RPBE//r²SCAN+rVV10 predicts that the reaction AsH* → As* + H* (decomposition of an adsorbed fragment; the group's H moves to a surface Ge atom that is bonded to its site) bridging neighbouring atoms of two dimers in one row (Ge and Ge) on otherwise clean Si(001)-(2×1) surface whose top layer is Ge (2.36 nm² supercell) (remark: not checked against measurements) has a ΔE_r of 0.36 eV and a reaction energy (to the product, at the best site found) of -0.53 eV. LAK on r²SCAN geometries gives Zn2SnO4 (P4122) with F on 6.25% of the O sites (3.1×10²¹ cm⁻³) (periodic array of neutral dopants, site beside 3 Zn and 1 Sn, at the undoped r2SCAN lattice, site symmetry 1, no spin-orbit coupling) (remark: not checked against measurements; another form is close in energy, and other methods may prefer it; the Fermi level is uncertain) an electron Fermi energy referenced to the conduction band edge of 1.829 eV. HSE06-D3(BJ)//r²SCAN+rVV10 predicts that the etch reaction LaF3(s) + PEt3(g) → LaF3(PEt3)(g) of bulk LaF3 (P-3c1) (remark: only r2SCAN+rVV10 has a lab check's verdict) has an overall reaction energy, normalized per atom removed of 3.34 eV. DD-r²SCAN predicts that a Be dopant on a Ga site paired with an As dopant on a N site in wurtzite gallium nitride (lowest-energy configuration for each charge state) (remark: not checked against measurements) has a trap level E_t − E_v (+/0) of 0.83 eV, a ∂(ε(+1/0) − E_VBM)/∂P of -1 meV/GPa and a pressure coefficient of E_C − ε(+1/0) of 39 meV/GPa. optB88-vdW//rev-vdW-DF2 predicts that SiH2Cl2* → SiH2Cl* + Cl* on Si-terminated NbSi2(10-12) with 9.1 Cl nm⁻² preadsorbed (surface cell area 1.53 nm²) (remark: the same calculation in rev-vdW-DF2 missed its lab check on clean surfaces' barriers; the layer has a lower arrangement that the search missed; the surface itself rearranges; counts from the reactant's rearranged layer; the top may be too high, as its layer is in a higher form than the reactant's; the search may have missed a lower arrangement of the layer; may include a further rebuilding of the surface; only an estimate, as no saddle converged; it binds differently on the clean surface) has a coverage-induced shift of the transition-state energy from its clean-surface value, both relative to the gas phase of 2.00 eV. PBEsol on HSE06 geometries gives an O dopant on a N site paired with a Ga dopant on an Al site in wurtzite aluminum nitride (P6_3mc) (charge 0, spin 1/2, about Cs symmetry, nucleus: O with 3 Al at 1.81 to 1.83 Å, part of the defect, 2.51 Å from the atom with the most spin) (remark: this charge is never the stable one) a ¹⁷O Fermi contact term of -181 MHz, a ¹⁷O anisotropic HFCC A_aniso (A∥ = A_iso + 2A_aniso) of -17.0 MHz, a nuclear quadrupole coupling constant of ¹⁷O of 2.59 MHz and a net spin within the atom's Voronoi cell of 0.146 electrons. rev-vdW-DF2 predicts that the band of the rock of NH2 bonded to Si (the 2nd highest in wavenumber of 3 such; one mode per cell) at the reacting site after the step N-H* + Hf(NEtMe)4 → N-Hf(NEtMe)3* + HNEtMe on NH2/NH-terminated β-Si3N4(0001) (6.0 NH2 nm⁻², 6.0 NH nm⁻²) (cell area 1.5 nm²) (remark: not checked against measurements; the product may have lower forms) has a surface-normal component of the infrared intensity per cell of 8.4 km/mol. r2SCAN meta-GGA gives oxygen migration along a Σ5 [001](310) symmetric tilt grain boundary of bcc-W (remark: this method missed its lab check) an interstitial O migration energy along [001] of 0.91 eV and an interstitial O migration energy along [1-30] of 1.48 eV. ωB97M-V//ωB97X-D3(BJ) gives an intermediate of the gas-phase ligand exchange PtH(MeCp)(CH3)2 + AlH3 → PtH2(MeCp)(CH3) + AlH2(CH3) (singlet, with both the old and the new bonds) (remark: not checked against measurements) a 298 K enthalpy referenced to the isolated reactants of -23.8 kJ/mol. r²SCAN-D4/SMD//B3LYP-D4 gives aqueous Ge-O scission with H3PO4 as the etching species (Ge(OH)3-OSiH3 cluster for SiGe oxide) (1 M etchant, no further explicit water, associative path) (remark: this method missed its lab check) a maximum Gibbs energy rise from the reactants or any minimum to a later transition state at 25 °C of 35.8 kJ/mol and a log10(k_Eyring/s⁻¹) per bond at 25 °C with 1 mol/L etchant of 6.5. r²SCAN+rVV10 gives B1 MgO with 4 substitutional Be on the Mg sublattice per 16-formula-unit supercell (one quasi-random cell, (001) film clamped to the lattice of NbN, space group P1, pseudocubic axes a ≤ b) (remark: not checked against measurements; the rock-salt cell is far from its ideal form; includes local shifts around the defects) an average Mg polar off-centering along a of 0.054 Å, a mean polar off-centring of magnesium along the b axis of 0.044 Å and a mean Mg polar displacement along the c axis of 0.059 Å. DFT (PBEsol) predicts that atomic O_ads on the (110) face of nickel monoaluminide (Pm-3m) ((5 4 -1) vicinal slab (unreconstructed, steps ∥ [1-11], terrace width 10.5 Å), mid-terrace O, one O per 9.9 Å step length, bonds: 1×Al (terrace), 2×Ni (terrace)) has a Δz above the unrelaxed top layer of the terrace of 1.10 Å and a minimum O-Al distance of 1.76 Å. r²SCAN on HSE06 geometries gives a Si dopant on a Ge site paired with a Ga dopant on a Ge site in rutile germanium dioxide (P4_2/mnm) (charge +1, spin 1, about Cs symmetry, nucleus: O with 2 Ge at 1.98 to 2.01 Å and 1 Ga at 2.10 Å, with the most spin) a nuclear quadrupole coupling constant of ¹⁷O of -6.70 MHz and a net spin within the atom's Voronoi cell of 0.622 electrons. optB88-vdW//rev-vdW-DF2 gives EtCp adsorbed on Ni/Si-terminated NiSi(111) precovered with 1.3 (EtCp) per nm² (1.54 nm² cell) (remark: the same calculation in rev-vdW-DF2 missed its lab check on clean surfaces; the clean surface's cell may differ in width) an adsorption energy penalty vs. the clean surface (positive = weaker binding) of 0.05 eV. r2SCAN meta-GGA predicts that an O atom (bonded to 1 In, 1 Ga and 1 Zn; 2.83 Å from the defect) at an O vacancy holding one H (charge +1; as H on metal; the missing O was bonded to 2 In and 1 Ga; nearest metals Ga at 1.9 Å, In at 1.9 Å, In at 2.5 Å, Ga at 2.9 Å and Zn at 3.0 Å) in amorphous 2:3:1 indium-gallium-zinc oxide (remark: not checked against measurements; a learned potential made the glass; without the cell's charged background, about 0.2 eV higher per unit of positive charge; with the core hole its sign may differ) has an initial-state O 1s core-level binding energy shift relative to the O average in the defect-free film of -0.08 eV and an initial-state chemical shift of the O 1s XPS binding energy from the same atom's defect-free value of 0.27 eV. HSE06 ΔSCF on HSE06+D3(BJ) geometries predicts that a Mo atom (bonded to 5 S at 2.35 to 2.40 Å; 2.4 Å from the defect's centre; 3.0 Å into the monolayer MoS2 from the other interface) at an S vacancy (charge -1; spin moment 1 μB; 1.5 Å into the monolayer MoS2 from the interface) in a stack of amorphous HfO2 on monolayer MoS2 (remark: atoms' shifts narrowly missed their lab check; one small model of the interface; the mean of any spin-split line) has a ΔBE (Mo 3d, same atom, with defect minus without) of -0.87 eV. r2SCAN meta-GGA gives an O atom (bonded to 2 In and 2 Zn; 3.91 Å from the defect) at an O vacancy (charge 0; the missing O was bonded to 3 In; nearest metals In at 1.9 Å, In at 2.0 Å, In at 2.5 Å, Zn at 3.0 Å and Zn at 3.1 Å) in non-crystalline In-Zn oxide of metal composition In:Zn = 2:1 (remark: not checked against measurements; a learned potential made the glass; with the core hole its sign may differ) an initial-state O 1s core-level binding energy shift relative to the O average in the defect-free film of 0.28 eV and an initial-state chemical shift of the O 1s XPS binding energy from the same atom's defect-free value of 0.05 eV. rev-vdW-DF2 gives an ordered monolayer of C6H6O (R-OH → RO* + H*, R = phenyl, H* on a surface anion) on WO3(001) (monoclinic, clean surface) (grafting density 1.84 molecules/nm², 1 per simulation cell) (remark: this kind of calculation missed its lab check; such tilts were far too large; protons moved, so the layer isn't quite the equation's product) a polar angle of the tail axis measured from the substrate normal of 42 degrees. PBE0-D3(BJ)/SMD//B3LYP-D4 predicts that the reaction in water of the OH⁻ anion with the silicon nitride model compound SiF3-N(SiH3)2 to break the Si–N bond (6 additional explicit water molecules, 1 M etchant, associative mechanism) (remark: this method missed its lab check; ωB97M-V's Si-N barriers are far below those from measured etch rates) has a maximum Gibbs energy rise from the reactants or any minimum to a later transition state at 25 °C of 73.5 kJ/mol and a log10(k_Eyring/s⁻¹) per bond at 25 °C with 1 mol/L etchant of -0.1. DFT (PBEsol) gives the band of the O-H stretch of hydrogen-bonded OH bonded to In and Zn (one mode per cell) at the reacting site after the step O-H* + O-AlMe2* → (O)2AlMe* + CH4 (earlier: AlMe3 monomer binds at O-H and loses Me as CH4) on a-InGaZnO4 terminated by OH at an areal density of 6.9 nm⁻² (cell area 1.2 nm²) (remark: not checked against measurements; one small patch, and a learned potential made the glass; another conformer than in r2SCAN+rVV10; the product may have lower forms) a surface-normal component of the infrared intensity per cell of 8.0 km/mol. binary-encounter-Bethe (BEB) theory on G0W0 levels//ωB97X-D3(BJ) predicts that gaseous SiMe3 (name: trimethylsilyl radical) (remark: not checked against measurements) has an electron-impact ionization rate constant (Maxwellian EEDF, T_e = 2 eV) of 6e-16 m³/s, an electron-impact ionization rate constant (Maxwellian EEDF, T_e = 3 eV) of 3.8e-15 m³/s, an electron-impact ionization rate constant (Maxwellian EEDF, T_e = 5 eV) of 2.1e-14 m³/s and an electron-impact ionization rate constant (Maxwellian EEDF, T_e = 10 eV) of 1e-13 m³/s. RPBE predicts that diffusion of the interstitial H in bulk NiSi2 (remark: the same calculation in r2SCAN missed its lab check) has an E_m of 0.18 eV. PBEsol ΔSCF on r²SCAN geometries predicts that Al on Y's site next to Hf on Y's site in cubic Y2O3 (Ia-3) (charge -1, on the Y site with 6 O at 2.25 to 2.33 Å and the Y site with 6 O at 2.28 Å, atom: Hf with 6 O at 1.97 to 2.21 Å, part of the defect) (remark: such values missed their lab check, which had only other elements; the frozen core may make Hf's shifts 10 to 20% too large) has a Hf 4f XPS chemical shift vs. Hf on the Y site (q = +1) of -1.04 eV. HSE06 ΔSCF on r²SCAN geometries predicts that an O atom (neighbours Ga at 1.85 Å (which has 4 O), Ga at 1.87 Å (5 O), Zn at 1.98 Å (4 O); 3.85 Å from the defect) at interstitial H (charge -1; as H on metal; nearest metals Ga at 1.6 Å, Ga at 2.0 Å, Ga at 2.5 Å, Ga at 3.1 Å and Zn at 3.4 Å) in non-crystalline Ga-Zn oxide of metal composition Ga:Zn = 2:1 (remark: not checked against measurements; a learned potential made the glass; usually not the lowest form at this charge; without the cell's charged background, about 0.2 eV higher per unit of positive charge) has an O 1s BE shift vs. mean O BE of the defect-free film of -0.34 eV. r²SCAN+rVV10 predicts that a surface O atom (bonded to Hf, and to Al of the adsorbate; 1.3 Å below the adsorbate-free surface's top heavy atom) beside the adsorbed product of the step O-H* + AlCl3 → O-AlCl2* + HCl on HfO2 (amorphous, 6.7 surface OH per nm²) (areal coverage of 0.84 per square nanometer) (remark: one small patch, and a learned potential made the glass; the product may have lower forms) has a r(O-Hf) of 1.94 Å and a substrate–adsorbate bond distance d(O–Al) of 1.70 Å. r2SCAN meta-GGA predicts that a Si dopant on a B site paired with a Be dopant on a B site in hexagonal boron nitride (at the experimental lattice parameters, charge state 0) has a Bader charge of one N atom 0.9 Å from the defect center of -2.28 e, an avg. Bader charge (2 N sites, 2.0 Å from defect center) of -2.25 e, an avg. Bader charge (2 B sites, 2.3 Å from defect center) of 2.23 e, a Bader charge of one N atom 2.7 Å from the defect center of -2.29 e, a Bader charge of one B atom 2.8 Å from the defect center of 2.22 e and an avg. Bader charge (2 N sites, 2.8 Å from defect center) of -2.25 e. optB88-vdW on rev-vdW-DF2 geometries gives an ordered monolayer of the sulfonic acid C4H10O3S (R-SO3H → RSO3* + ½ H2, R = butyl) on clean Rh(111) (grafting density 4.6 molecules/nm², 2 per simulation cell) (remark: not checked against measurements) a grafting energy per molecule from the vapour onto the ungrafted surface (favourable when negative) of -1.65 eV. ωB97M-V//ωB97X-D3(BJ) gives vapor-phase ScCl2(NiPr2) splitting into neutral ScCl2 and NiPr2 fragments (remark: not checked against measurements) a bond cleavage energy at 0 K of 3.95 eV. r²SCAN-D4/SMD//B3LYP-D4 gives the aqueous cleavage of the Si-O bond of Si(OSiH3)2(O⁻)-OSiH3 (a cluster model of SiO2 in an alkali) by acid hydrolysis with H3O⁺ (3 additional explicit water molecules, 1 M etchant, associative mechanism) (remark: this method missed its lab check; the change with temperature is unreliable) a log10(k_Eyring/s⁻¹) per bond at 80 °C with 1 mol/L etchant of 3.7 and a log10(k_Eyring/s⁻¹) per bond at 160 °C with 1 mol/L etchant of 5.0. transition-state theory on rev-vdW-DF2//r²SCAN+rVV10 gives the reaction O-NbF4* + H2O → O-NbF3(OH)* + HF (co-reactant's ligand exchange; following O-H* + NbF5 → O-NbF4* + HF; the grafted Nb is bonded to one O and one OH of the surface) on α-cristobalite SiO2(101) surface with 4.9 single silanol groups/nm² (1.63 nm² supercell) (remark: r2SCAN+rVV10 missed its lab check on barriers; the products lie above the transition state) a log10(k/s⁻¹) from the adsorbed state at 400 °C of 6.0. r2SCAN meta-GGA predicts that a S interstitial defect in cobalt monosilicide (P2_13) (alternative low-energy site, S coordinated by 3 Co and 2 Si, 0.85 Å from the nearest ideal Co position, with host Co displaced off-lattice) has a minimum S-Co distance of 1.99 Å and a minimum S-Si distance of 2.05 Å. ωB97M-V/C-PCM//B3LYP-D4 gives the aqueous oxidation of the Si-Si bond of SiH3-SiH3 (a cluster model of silicon) by H2O2 with HCl (3 extra explicit H2O, preassociated etchant at 1 mol/L, multistep oxidation) (remark: this method missed its lab check) a Gibbs free energy of the reactant complex relative to the separated reactants at 25 °C of 38.9 kJ/mol, a Gibbs free energy of the intermediate (adduct) relative to the separated reactants at 25 °C of 143.8 kJ/mol and a product-complex free energy at 25 °C, referenced to the free reactants of -484.5 kJ/mol.